Computed values

crystal & space group & case & method & remark & result \\
\hline
TeO$_3$ & R-3c & -4.5% biaxial strain in the (11-20) plane & r²SCAN & - & lowest optical phonon at the zone centre (negative if imaginary) 219.6 cm⁻¹; mean electronic relative permittivity 4.384; long-wavelength refractive index (mean over directions) 2.094 \\
CsRb$_3$As$_4$H$_4$ & P1 & - & GGA-PBEsol & doubtful: it relaxed to a cell whose proportions differ from the given one's by over 8% & mean electron mass 0.38 m_e \\
VGeW & I4mm & - & r²SCAN & - & volume 14 Å³/atom \\
TiZn$_3$ intermetallic & P4/mmm & - & PBEsol+DMFT & - & largest lasting moment of a d shell in the paramagnet 0.455 μB; largest instantaneous moment of a d shell 1.761 μB; mass enhancement of the quasiparticles 1.442 \\
Al2BNP2 & Cm & - & r²SCAN & - & theoretical smallest direct gap 0.699 eV \\
Ca$_3$Pd$_6$SnPb$_2$ intermetallic & Immm & - & MACE-MPA-0 (machine-learned potential) & - & bulk modulus 64 GPa \\
SrLaAuSTe2 & Cmcm & +1.6% biaxial strain in the (001) plane & PBEsol+D3 & - & theoretical band gap 0.8 eV \\
AlSiS & R-3m & +0.75% biaxial strain in the (0001) plane & rev-vdW-DF2 & - & energy relative to the unstrained cell 1.092 meV/atom; mean in-plane stress, positive in tension 1.071 GPa \\